Calculated properties

r²SCAN predicts that hexagonal Ba5Zn5In in P-6m2 has a bulk modulus B of 25 GPa.
r²SCAN gives orthorhombic LaRuSn2 in Cmcm a shear elastic modulus of 37 GPa and an elastic modulus (E) of 99 GPa.
r²SCAN gives tetragonal Ta4GeB in P4/nbm a density of 14.73 g/cm^3, a signed distance to the hull of all other phases (positive above) of 114 meV per atom, a cohesive energy of 7.42 eV/atom and a density of states at the Fermi level of 0.46 per eV per atom.
r²SCAN predicts that the (100) face of orthorhombic BaGa2O3S in Imm2 has a surface energy of 0.92 J m-2.
r²SCAN predicts that SrNi2Ge in P63/mmc has an E_form of -0.41 eV/atom.
HSE predicts that rhombohedral La7Ta3W4O30 in R3 has a magnetization M of 0.00 μB/atom.
r²SCAN predicts that tetragonal ordered In0.5Ga0.5Sb in I-42d has a magnetization M of 0.00 μB/atom.
r²SCAN gives monoclinic Cd3Ta2O8 in C2/c a computed VBM–CBM gap of 3.05 eV.
r²SCAN predicts that interstitial He in Fe2Pt in I41/amd has a binding energy Eb of one inserted He atom of -3.01 eV, a volume occupied by a single inserted He atom of 7.7 Å3 and a change in the cell's net magnetic moment due to a single helium interstitial of -0.16 μB.
r²SCAN gives SrOsO3 in Pnma a magnetization M of 0.40 μB/atom.
r2SCAN+rVV10 gives rhombohedral Sc2SbTe in R-3m a density of 5.59 g/cm^3, a signed distance to the hull of all other phases (positive above) of 34 meV per atom, a cohesive energy of 4.68 eV/atom and a density of states at the Fermi level of 0.52 per eV per atom.
HSE gives trigonal ZnZrCl6 in P-31c a computed minimum direct band gap of 4.64 eV.
HSEsol predicts that tetragonal Cu8Be15InGa8Te32 in P-4 has a V/N of 24.7 Å³ per atom.
a search for surface states (r2SCAN) predicts that hexagonal LuInO3 in P63cm has a surface band gap (semilocal DFT) of 2.23 eV.
r2SCAN, against HSE06's band edges predicts that Cu replacing Zn (Cu_{Zn}) in tetragonal BeZnSi2As4 in I-4 has an acceptor level position above Ev of 0.09 eV and a deepest defect level measured from the nearest band edge of 0.09 eV.
r2SCAN, against HSE06's band edges gives a missing O atom (v_{O}) in YAB (YAB) in R32 a donor transition level below the conduction band minimum of 3.35 eV and a deepest defect level measured from the nearest band edge of 3.35 eV.